{"compound": "CHC-covered Al-terminated Ni2Al3(10-11)", "system": "lateral cell area: 1.21 nm²", "method": "r2SCAN+rVV10//rev-vdW-DF2", "remark": "not checked against measurements; at best metastable in rev-vdW-DF2", "mean energy of formation per adsorbate from CH4(g) and H2(g) at 7.4 per nm² [eV]": 3.68, "mean energy of formation per adsorbate from CH4(g) and H2(g) at 8.3 per nm² [eV]": 3.81}
{"compound": "adlayer of CuCp on Al/Cu-terminated θ-CuAl2(101)", "system": "lateral cell area: 1.88 nm²", "method": "RPBE//rev-vdW-DF2", "remark": "not checked against measurements; at best metastable in rev-vdW-DF2", "mean reaction energy per adsorbate for forming the adlayer from Cu(s), CH4(g) and H2(g), at 1.6 nm⁻² [eV]": 6.59, "mean reaction energy per adsorbate for forming the adlayer from Cu(s), CH4(g) and H2(g), at 2.1 nm⁻² [eV]": 6.58, "mean reaction energy per adsorbate for forming the adlayer from Cu(s), CH4(g) and H2(g), at 3.7 nm⁻² [eV]": 7.00}
{"compound": "adlayer of ZrCp on Al-terminated D023-ZrAl3(110)", "system": "lateral cell area: 2.45 nm²", "method": "rev-vdW-DF2", "remark": "not checked against measurements", "mean reaction energy per adsorbate for forming the adlayer from Zr(s), CH4(g) and H2(g), at 0.4 nm⁻² [eV]": 3.46, "mean reaction energy per adsorbate for forming the adlayer from Zr(s), CH4(g) and H2(g), at 0.8 nm⁻² [eV]": 3.45, "mean reaction energy per adsorbate for forming the adlayer from Zr(s), CH4(g) and H2(g), at 1.6 nm⁻² [eV]": 3.46, "mean reaction energy per adsorbate for forming the adlayer from Zr(s), CH4(g) and H2(g), at 2.0 nm⁻² [eV]": 3.47, "mean reaction energy per adsorbate for forming the adlayer from Zr(s), CH4(g) and H2(g), at 2.9 nm⁻² [eV]": 3.58, "mean reaction energy per adsorbate for forming the adlayer from Zr(s), CH4(g) and H2(g), at 3.3 nm⁻² [eV]": 3.72}
{"compound": "atomic boron overlayer on the iridium (100) surface", "system": "lateral cell area: 1.19 nm²", "method": "r2SCAN+rVV10//rev-vdW-DF2", "remark": "the surface itself rearranges", "mean energy of formation per adsorbate from BH3(g) and H2(g) at 15.9 per nm² [eV]": -1.89, "mean energy of formation per adsorbate from BH3(g) and H2(g) at 20.1 per nm² [eV]": -1.77, "mean energy of formation per adsorbate from BH3(g) and H2(g) at 23.5 per nm² [eV]": -1.39}
{"compound": "atomic N overlayer on the Si-Ti co-terminated (0001) face of Ti5Si3", "system": "lateral cell area: 1.44 nm²", "method": "RPBE//rev-vdW-DF2", "remark": "not checked against measurements", "E_form per adsorbate (mean, 2.1 nm⁻², N2(g) reference) [eV]": -3.49, "E_form per adsorbate (mean, 4.2 nm⁻², N2(g) reference) [eV]": -2.39}
{"compound": "an adlayer of atomic F on Al/Cu-terminated η2-CuAl(001) (axes b < c < a)", "system": "1.23 nm² cell", "method": "RPBE//rev-vdW-DF2", "remark": "not checked against measurements; the surface itself rearranges", "E_form per adsorbate (mean, 6.5 nm⁻², F2(g) reference) [eV]": -4.14}